Q: What does r²SCAN+SOC give for a neutral Pt vacancy in Y2PtAl6Ge4 (space group R-3m) (52-atom cell, from the pure elements) (remark: doubtful: it includes the strain energy of another functional's geometry)?
A: The defect formation energy is 5.02 eV.

Q: What does TPSS give for the S_Se defect (site 2 of 4) in Mo3 Nb1 Se8 (space group P-6m2) (site fraction 1/24)?
A: The density of states within about 0.4 eV of the Fermi level is 0.227 states/eV per atom.

Task: estimate the PBEsol result for the Al_Co defect in α-cobalt metal (space group P63/mmc) (site fraction 1/36).
Answer: substitution energy -0.89 eV

Task: estimate the r2SCAN result for η-Ti3N2 (11-20) (space group R-3m) (8.9 Å slab).
Answer: work function 3.06 eV

Task: estimate the HSE06 result for the neutral Va_Si defect (9-fold site) in Mg1 Pt4 Sc1 Si2 (space group Amm2) (vs. pure elements, 24 atoms/cell) (remark: doubtful: it includes the strain energy of another functional's geometry).
Answer: defect formation energy 2.30 eV

Task: estimate the r2SCAN result for Ga2 S1 Se1 Te1 (space group Cm).
Answer: theoretical band gap 0.99 eV

Task: estimate the r²SCAN-L result for In substituting for Au (8-fold site) in Zr4NbAu3 (space group P4/mmm) (1 in 12).
Answer: density of states within about 0.4 eV of the Fermi level 1.103 states/eV per atom

Q: What does r2SCAN give for Cu3 Ru1 Y4 (110) (space group P4/mmm) (7.2 Å slab)?
A: The density of states within about 0.2 eV of the Fermi level is 0.764 states/eV per atom.

Task: estimate the SCAN+rVV10 result for the (100) surface of ZrPd2Au (space group I4/mmm) (8.1 Å film).
Answer: work function 4.41 eV

Q: What does r2SCAN give for the O_F defect (site 3 of 3) in F5 Sr1 W1 (space group C2/c) (site fraction 1/20)?
A: The lattice constant a is 9.533 Å, the lattice constant b is 6.912 Å, the lattice constant c is 7.982 Å, the mean distance from the doped site to its nearest neighbour is 1.729 Å and the change in volume per atom is 1.676 %.

Task: estimate the r2SCAN result for the neutral Va_Sn defect (next to 4 S and 2 Te) in Pb3 S3 Sn2 Te2 (space group Cm) (30-site supercell).
Answer: mean outward shift of the defect site's first shell of neighbours 0.195 Å and largest shift of a host atom 0.757 Å

Task: estimate the r2SCAN result for the Te_P defect in a sheet of Al1 Li1 P2 S6 (site fraction 1/8).
Answer: electron affinity 5.09 eV